First-principles data

AM05 predicts that the (100) surface plane of PtPdGe$_2$ (Pmn2$_1$) (t$_{film}$ = 3.7 Å) has a DOS near E$_F$ (about ±0.2 eV) of 0.423 states/eV per atom. PBE gives ReFe$_3$ (P6$_3$/mmc) a DOS near E$_F$ (about ±0.2 eV) of 0.989 states/eV per atom.